DFT results

Q: What does HSE06+D3(BJ) give for C12H16HgN2S8 [C2/m] (remark: doubtful)?
A: The hole mass (harmonic mean over directions) is 2.462 m_e.

Q: What does PBEsol give for lead mercury sulfide (PbHgS2) [P3m1] (P = 2 GPa)?
A: The hole mass (harmonic mean over directions) is 0.606 m_e.